With PBEsol ΔSCF on r²SCAN+rVV10 geometries, we obtain for a surface Ti atom (bonded to 5 N, and to O of the adsorbate; 0.1 Å below the adsorbate-free surface's top heavy atom; one of 3 alike) beside intact adsorbed Si(OEt)4 on bare TiN(100) surface (coverage 0.86 per nm²) (remark: its lab check passed, but had no case like this; its calibration, in a metal, may not carry over) a Ti 2p3/2 BE (vs. EF, one-point calibration to experiment) of 454.87 eV.
Calculations on a surface Ti atom (bonded to 8 Si, and to I and Ti of the adsorbate; level with the adsorbate-free surface's top heavy atom; one of 2 alike) beside intact adsorbed TiI4 on bare C54-TiSi2(001) (coverage 0.64 per nm²) with PBEsol ΔSCF on r²SCAN+rVV10 geometries (remark: its lab check passed, but had no case like this; the thin slab distorts; the surface is metastable, as it has a lower form; partly dissociated, with a bond stretched by over 18%; its calibration, in a metal, may not carry over) yield a Ti 2p3/2 BE (vs. EF, one-point calibration to experiment) of 453.87 eV.
With HSE06 ΔSCF on r²SCAN+rVV10 geometries, we obtain for a surface Ti atom (bonded to 5 O, and to N of the adsorbate; 1.5 Å below the adsorbate-free surface's top heavy atom) beside intact adsorbed NEt3 on hydroxylated anatase TiO2 (001) facet with 4.7 singly coordinated OH groups per nm² (coverage 0.78 per nm²) (remark: the real surface's full reconstruction is left out; its calibration, in a metal, may not carry over; at best metastable, as a reacted form is lower; less sure for a transition metal in a compound) a Ti 2p3/2 core-level binding energy (CLBE, from the surface's pre-adsorption vacuum level, aligned to one measured peak) of 463.62 eV.